{"formula": "Pb5SnS2Te4", "sg": "Pm", "case": "-1.2% biaxial strain in the (100) plane", "xc": "r²SCAN", "longest distance from Pb to its first shell of neighbours [Å]": 3.496, "strain normal to the (100) plane [%]": 1.456}
{"formula": "cotunnite (PbCl₂)", "case": "at 4 GPa", "xc": "r²SCAN", "longest distance from Pb to its first shell of neighbours [Å]": 3.010, "change in volume [%]": -9.615}
{"formula": "Ag₂PbBr₄", "sg": "C2/m, no. 12", "case": "(010) in-plane biaxial strain of +0.75%", "xc": "GGA-PBEsol", "longest distance from Pb to its first shell of neighbours [Å]": 3.028, "strain normal to the (010) plane [%]": -0.692}
{"formula": "Pb₇Sn₃", "sg": "C2/m, no. 12", "case": "(001) in-plane biaxial strain of -2%", "xc": "GGA-PBEsol", "longest distance from Pb to its first shell of neighbours [Å]": 3.572, "strain normal to the (001) plane [%]": 2.716}
{"formula": "Sn₃PbSi₂", "sg": "Imm2, no. 44", "case": "(100) in-plane biaxial strain of +1.2%", "xc": "r²SCAN", "longest distance from Pb to its first shell of neighbours [Å]": 2.871, "strain normal to the (100) plane [%]": -0.719}
{"formula": "PbCO₂Cl", "sg": "C2/m, no. 12", "case": "(010) in-plane biaxial strain of +2%", "xc": "r²SCAN", "remark": "doubtful: two programs disagree under PBEsol", "longest distance from Pb to its first shell of neighbours [Å]": 2.812}
{"formula": "Sn₂Pb₂S₂TeSe", "sg": "Pm, no. 6", "case": "uniaxial strain ε = +2.4% along [100]", "xc": "r2SCAN+rVV10", "longest distance from Pb to its first shell of neighbours [Å]": 3.635, "mean transverse strain [%]": -0.731}
{"formula": "cotunnite-type PbBr2", "sg": "Pnma", "case": "at 4 GPa", "xc": "r²SCAN", "longest distance from Pb to its first shell of neighbours [Å]": 3.149, "change in volume [%]": -11.65}
{"formula": "BaPbLu4O8", "sg": "Amm2", "xc": "r²SCAN", "longest distance from Pb to its first shell of neighbours [Å]": 2.399}
{"formula": "orthorhombic CsPbBr₃", "sg": "Pnma, no. 62", "case": "uniaxial strain ε = -1.2% along [100]", "xc": "r²SCAN", "longest distance from Pb to its first shell of neighbours [Å]": 3.245, "mean transverse strain [%]": 0.394}
{"formula": "CaPb₂SnTe₄", "sg": "P2/m, no. 10", "case": "uniaxial strain ε = +1.2% along [001]", "xc": "HSE", "longest distance from Pb to its first shell of neighbours [Å]": 3.279, "mean transverse strain [%]": -0.366}
{"formula": "AgPb₂Br₅", "sg": "C2/c, no. 15", "case": "at 0.5 GPa", "xc": "r²SCAN", "longest distance from Pb to its first shell of neighbours [Å]": 3.518, "change in volume [%]": -1.562}
{"formula": "BaSrPb₄Te₆", "sg": "C2/m, no. 12", "case": "uniaxial strain ε = -3.6% along [010]", "xc": "r²SCAN", "longest distance from Pb to its first shell of neighbours [Å]": 3.352, "mean transverse strain [%]": 1.183}
{"formula": "Cs₂PbBr₄", "sg": "C2/m, no. 12", "case": "(010) in-plane biaxial strain of +1%", "xc": "r²SCAN", "longest distance from Pb to its first shell of neighbours [Å]": 3.068, "strain normal to the (010) plane [%]": -0.816}
{"formula": "Pb₂O₃", "sg": "P2₁/c, no. 14", "case": "uniaxial strain ε = +3% along [100]", "xc": "r²SCAN", "longest distance from Pb to its first shell of neighbours [Å]": 3.105, "mean transverse strain [%]": -0.754}
{"formula": "MgPbSn₂Te₄", "sg": "P2/m, no. 10", "case": "(001) in-plane biaxial strain of +1.5%", "xc": "r²SCAN", "longest distance from Pb to its first shell of neighbours [Å]": 3.218, "strain normal to the (001) plane [%]": -1.440}